1. Ti2W5 (space group Fmmm, orthorhombic), -0.75% (001) biaxial strain: EAM (force field) energy relative to the unstrained cell 2.689 meV/atom, mean in-plane stress, positive in tension -3.560 GPa
2. TiTa5Ge3 (space group R3, rhombohedral), +1.6% (0001) biaxial strain: PET-OMat-S (machine-learned potential) energy relative to the unstrained cell 5.547 meV/atom, mean in-plane stress, positive in tension 3.032 GPa
3. La4Y3AlO12 (space group P-1, triclinic), -2.4% (100) biaxial strain: PET-OMAD-S (machine-learned potential) energy relative to the unstrained cell 10.69 meV/atom, mean in-plane stress, positive in tension -5.246 GPa
4. Cd2ZnWO6 (space group P21/c), +3% shear strain between [001] and [010]: r2SCAN energy relative to the unstrained cell 2.014 meV/atom, shear stress 1.867 GPa
5. Nb3Au (space group Pm-3n, cubic), -3.6% equibiaxial strain in (001), other strain components zero: SevenNet-l3i5 (machine-learned potential) energy relative to the unstrained cell 66.47 meV/atom, mean in-plane stress, positive in tension -17.65 GPa
6. ZrTiVN3 (space group P3m1, trigonal), +2.4% equibiaxial strain in (0001), other strain components zero: PET-OMat-S (machine-learned potential) energy relative to the unstrained cell 17.62 meV/atom, mean in-plane stress, positive in tension 10.98 GPa
7. fcc Ar, +0.8% (111) biaxial strain: rVV10 energy relative to the unstrained cell 0.069 meV/atom, mean in-plane stress, positive in tension 0.083 GPa
8. Nb7C2N5 (space group Immm, orthorhombic), +2% equibiaxial strain in (010), other strain components zero: PET-OMAD-S (machine-learned potential) energy relative to the unstrained cell 17.48 meV/atom, mean in-plane stress, positive in tension 12.18 GPa
9. Sc2GaF9 (space group P-3m1, trigonal), [0001] axis strained by -3.6%, remaining dimensions unchanged: PET-MAD-S 1.6+D3(BJ) (machine-learned potential) energy relative to the unstrained cell 8.500 meV/atom, uniaxial stress, positive in tension -5.027 GPa
10. Nb2Ru3Sn2 (space group R3m, rhombohedral), [1-100]–[11-20] shear strain: +2.25%: r2SCAN energy relative to the unstrained cell 2.501 meV/atom, shear stress 2.075 GPa
11. TaAlSi (space group P21/m), +1.5% biaxial strain in the (010) plane: CHGNet 0.3.0 (machine-learned potential) energy relative to the unstrained cell 2.150 meV/atom, mean in-plane stress, positive in tension 1.468 GPa
12. NdNiAl2 (space group Cmcm, orthorhombic), -1% uniaxial strain parallel to [001]: PET-OMat-S (machine-learned potential) energy relative to the unstrained cell 0.545 meV/atom, uniaxial stress, positive in tension -0.909 GPa
13. PoSe3 (space group Im-3m, cubic), +1.5% (001) biaxial strain: MS0 (remark: doubtful) energy relative to the unstrained cell 3.866 meV/atom
14. GeSi5 (space group P3m1), +1.2% uniaxial strain along [11-20]: GFN1-xTB (tight binding) energy relative to the unstrained cell 1.199 meV/atom, uniaxial stress, positive in tension 1.424 GPa
15. Sc5InN6 (space group P4/mmm, tetragonal), -3% equibiaxial strain in (001), other strain components zero: PET-MAD-S 1.6 (machine-learned potential) energy relative to the unstrained cell 35.46 meV/atom, mean in-plane stress, positive in tension -18.10 GPa
16. beta-Ga2Se3, -0.5% uniaxial strain parallel to [010]: PBEsol energy relative to the unstrained cell 0.137 meV/atom, uniaxial stress, positive in tension -0.235 GPa
17. Pb6S2SeTe3 (space group Pmmm), +1.5% biaxial strain in the (001) plane, other dimensions held: r2SCAN energy relative to the unstrained cell 4.749 meV/atom, mean in-plane stress, positive in tension 1.555 GPa
18. MnCo7 (space group Fm-3m, cubic), +2% equibiaxial strain in (001), other strain components zero: PBEsol (remark: doubtful) energy relative to the unstrained cell 11.19 meV/atom
19. WCrNi (space group Imma), +1% biaxial strain in the (010) plane: PET-MAD-S 1.6 (machine-learned potential) energy relative to the unstrained cell 2.559 meV/atom, mean in-plane stress, positive in tension 3.370 GPa
20. MnFe2Ni (space group P4/mmm, tetragonal), -0.8% (001) biaxial strain: MEAM (force field) energy relative to the unstrained cell 0.737 meV/atom, mean in-plane stress, positive in tension -1.255 GPa
21. Li2CdSiTe4 (space group I-42m, tetragonal), -2.25% uniaxial strain parallel to [001]: PBEsol energy relative to the unstrained cell 0.967 meV/atom, uniaxial stress, positive in tension -0.450 GPa
22. NbSn2 (space group Fddd, orthorhombic), +1.6% (001) biaxial strain: PET-OMat-S (machine-learned potential) energy relative to the unstrained cell 6.768 meV/atom, mean in-plane stress, positive in tension 2.852 GPa
23. Pd3In7 (space group Im-3m), +1.2% uniaxial strain along [001]: PBEsol energy relative to the unstrained cell 1.017 meV/atom, uniaxial stress, positive in tension 1.373 GPa
24. Hf6NiGa2 (space group P-62m, hexagonal), -0.5% uniaxial strain parallel to [0001]: SOGGA (remark: doubtful) energy relative to the unstrained cell 0.264 meV/atom